Computed values

DFT (PBEsol) gives CaSF6 [C2/m] a formation energy of -2.36 eV per atom.
DFT (PBEsol) gives Fe4PtNi5 [C2/m] a lattice constant a of 12.87 Å, a lattice constant b of 3.532 Å, a lattice constant c of 5.050 Å, a density of 10.49 g/cm³, a mean distance to the nearest neighbour of 2.455 Å and a β of the conventional cell of 101.0 °.